Simulation summary

beta-MoSi$_{2}$ in No. 180, (10$\bar{1}$0) plane strained biaxially by +2.4%, remaining dimensions unchanged
functional: r²SCAN
average nearest-neighbour interatomic distance: 2.605 angstrom
minimum first-shell distance around Si: 2.595 angstrom
longest Si bond length in the first coordination shell: 2.717 angstrom